Q: What does ωB97X-D3(BJ) give for the gas-phase oxidative addition Rh(C2H4)Cp + NH3 → RhH(C2H4)(NH2)Cp?
A: The N-H distance (broken bond, in the product) is 2.29 Å, the N-H Mayer bond order (broken bond, in the product) is 0.04, the Rh-N distance (new bond in the product) is 2.04 Å, the Rh-N Mayer bond order (new bond in the product) is 0.90, the Rh-H distance (new bond in the product) is 1.53 Å and the Rh-H Mayer bond order (new bond in the product) is 0.82.

Task: estimate the ωB97X-D3(BJ) result for the TS for gas-phase activation of NH3 by CuCl via oxidative addition to form CuH(NH2)Cl (on the triplet surface).
Answer: N-H distance (breaking bond) 1.40 Å, N-H Mayer bond order (breaking bond) 0.27, Cu-N distance (forming bond) 1.91 Å, Cu-N Mayer bond order (forming bond) 0.57, Cu-H distance (forming bond) 1.73 Å and Cu-H Mayer bond order (forming bond) 0.66

Task: estimate the ωB97X-D3(BJ) result for the gas-phase oxidative addition RhCl(PF3) + NH3 → RhH(NH2)Cl(PF3) (remark: a species has a lower, rearranged form).
Answer: N-H distance (broken bond, in the product) 2.32 Å, N-H Mayer bond order (broken bond, in the product) 0.03, Rh-N distance (new bond in the product) 1.92 Å, Rh-N Mayer bond order (new bond in the product) 1.09, Rh-H distance (new bond in the product) 1.50 Å and Rh-H Mayer bond order (new bond in the product) 0.90

Task: estimate the ωB97X-D3(BJ) result for the transition state of the gas-phase oxidative addition CoCp(CO) + NH3 → CoH(NH2)Cp(CO) (singlet path).
Answer: N-H distance (breaking bond) 1.59 Å, N-H Mayer bond order (breaking bond) 0.28, Co-N distance (forming bond) 1.92 Å, Co-N Mayer bond order (forming bond) 0.76, Co-H distance (forming bond) 1.45 Å and Co-H Mayer bond order (forming bond) 0.64

Q: What does ωB97X-D3(BJ) give for the gas-phase oxidative-addition pathway from RhCl(CO)2 + NH3 to RhH(NH2)Cl(CO)2?
A: The N-H distance (broken bond, in the product) is 2.75 Å, the N-H Mayer bond order (broken bond, in the product) is 0.04, the Rh-N distance (new bond in the product) is 1.93 Å, the Rh-N Mayer bond order (new bond in the product) is 1.00, the Rh-H distance (new bond in the product) is 1.51 Å and the Rh-H Mayer bond order (new bond in the product) is 0.91.

Task: estimate the ωB97X-D3(BJ) result for the TS for gas-phase activation of NH3 by Pt(CH3)2(CO) via oxidative addition to form PtH(CH3)2(NH2)(CO) (singlet reaction channel).
Answer: N-H distance (breaking bond) 1.89 Å, N-H Mayer bond order (breaking bond) 0.23, Pt-N distance (forming bond) 2.06 Å, Pt-N Mayer bond order (forming bond) 0.72, Pt-H distance (forming bond) 1.53 Å and Pt-H Mayer bond order (forming bond) 0.82

Q: What does ωB97X-D3(BJ) give for gaseous NH2Cl (name: chloroamine)?
A: The N-H distance (center to ligand) is 1.016 Å, the N-Cl distance is 1.733 Å, the Cl-N-H angle is 105 degrees and the H-N-H angle is 107 degrees.

Task: estimate the ωB97X-D3(BJ) result for the reactant complex of the gas-phase oxidative addition Ir(acac) + NH3 → IrH(acac)(NH2) (singlet; acac: acetylacetonate).
Answer: N-H distance (bond that the reaction breaks) 1.02 Å, N-H Mayer bond order (bond that the reaction breaks) 0.96, Ir-N distance (bond that the reaction forms) 2.10 Å, Ir-N Mayer bond order (bond that the reaction forms) 0.56, Ir-H distance (bond that the reaction forms) 2.56 Å and Ir-H Mayer bond order (bond that the reaction forms) 0.00

Task: estimate the ωB97X-D3(BJ) result for gaseous NH2F (name: fluoroamine).
Answer: N-H distance (center to ligand) 1.020 Å, N-F distance 1.415 Å, F-N-H angle 102 degrees and H-N-H angle 106 degrees

Q: What does ωB97X-D3(BJ) give for the transition state of the gas-phase oxidative addition Ir(C2H4)(acac) + NH3 → IrH(C2H4)(acac)(NH2) (singlet path; acac: acetylacetonate)?
A: The N-H distance (breaking bond) is 1.51 Å, the N-H Mayer bond order (breaking bond) is 0.33, the Ir-N distance (forming bond) is 2.05 Å, the Ir-N Mayer bond order (forming bond) is 0.72, the Ir-H distance (forming bond) is 1.58 Å and the Ir-H Mayer bond order (forming bond) is 0.71.